Computed values

compound, case, functional, remark, "common logarithm of the barrier-crossing frequency per free site, in s⁻¹, from the gas at 1 Torr and 300 °C", "common logarithm of the barrier-crossing frequency per free site, in s⁻¹, from the gas at 1 Torr and 400 °C", "common logarithm of the barrier-crossing frequency per free site, in s⁻¹, from the gas at 1 Torr and 500 °C", "lg(k/s⁻¹), adsorbed state → TS, at 300 °C"
otherwise H-terminated Ge(001)-(2×1), "reaction AsH3(g) → AsH2* + H* (dissociative adsorption; AsH2 goes to the Ge atom and H to the Sn atom) at the two atoms of one dimer (bare Ge and bare Sn), 2.56 nm² supercell", transition-state theory on RPBE//r²SCAN+rVV10, r2SCAN+rVV10 missed its lab check on barriers; a lower path may exist, -3.2, -2.4, -1.8, 5.9